Computed values

non-crystalline Ge2TeSe by r2SCAN+rVV10 (remark: a learned potential made the glass) => constant-volume specific heat (harmonic approximation, 100 K) 0.211 J/(g K), constant-volume specific heat (harmonic approximation, 150 K) 0.245 J/(g K), constant-volume specific heat (harmonic approximation, 200 K) 0.260 J/(g K), constant-volume specific heat (harmonic approximation, 250 K) 0.268 J/(g K), constant-volume specific heat (harmonic approximation, 300 K) 0.272 J/(g K), constant-volume specific heat (harmonic approximation, 400 K) 0.277 J/(g K)
non-crystalline GeSbSe (atomic ratio Ge:Sb:Se = 6:45:49) by r2SCAN+rVV10 (remark: a learned potential made the glass) => constant-volume specific heat (harmonic approximation, 500 K) 0.252 J/(g K), constant-volume specific heat (harmonic approximation, 600 K) 0.253 J/(g K)
amorphous Sb43Se57 by r2SCAN+rVV10 (remark: a learned potential made the glass) => constant-volume specific heat (harmonic approximation, 100 K) 0.200 J/(g K), constant-volume specific heat (harmonic approximation, 150 K) 0.227 J/(g K), constant-volume specific heat (harmonic approximation, 200 K) 0.239 J/(g K), constant-volume specific heat (harmonic approximation, 250 K) 0.245 J/(g K), constant-volume specific heat (harmonic approximation, 300 K) 0.248 J/(g K), constant-volume specific heat (harmonic approximation, 400 K) 0.252 J/(g K)
non-crystalline Hf24.8Y8Mg7.2O42N18 by r2SCAN+rVV10 (remark: a learned potential made the glass) => constant-volume specific heat (harmonic approximation, 500 K) 0.358 J/(g K), constant-volume specific heat (harmonic approximation, 600 K) 0.369 J/(g K)